Calculated properties

- beta-sodium disulfide, neutral point defect v(Na) (site 2 of 2), +1% biaxial strain in the (0001) plane, 32-atom supercell: DFT-PBEsol mean outward NN displacement Δr around the defect 0.015 angstrom, maximum host-atom displacement 0.123 angstrom
- GeTiO3, atomically thin sheet: DFT-PBEsol IP 5.7 eV
- TaWSi4 [Cmmm, #65]: DFT-r2SCAN DOS near EF (about ±0.4 eV) 0.239 states/eV per atom
- CaBGeP, (100) thin film, thickness ≈ 8 Å, indices referred to the ordered cell, Pb substituted for the outermost Ge: DFT-PBE (remark: doubtful) DOS near EF (about ±0.2 eV) 0.502 states/eV per atom
- Sb4Ga2Se6Te3 [Cm, #8], atomically thin sheet, 2L: PBE+D3(BJ) (remark: doubtful: the gap is so narrow that the bands may be inverted) hole effective mass (harmonic mean over directions) 0.576 m_0
- Ba2SrTi3O9 [Pm, #6], neutral point defect Ti(Ba) (site 2 of 2), 30-atom cell, chemical potentials of the pure elements: r²SCAN+D3(BJ)-ATM (remark: doubtful: it includes the strain energy of another functional's geometry) defect formation enthalpy ΔHf 3.2 eV
- Ge3Si3N8 [R-3m, #166]: DFT-PBEsol conduction-band effective mass 0.37 m_0
- In4AlP5 [R3m, #160]: PET-MAD-S 1.6 (machine-learned potential) polycrystalline shear modulus in the Voigt-Reuss-Hill approximation 32.53 GPa, VRH Young's modulus 84.06 GPa, Poisson's ratio (Hill) 0.292, Vickers hardness HV from an empirical formula 4.913 GPa, isotropic aggregate VP 5.062 km/s, polycrystalline transverse sound velocity 2.744 km/s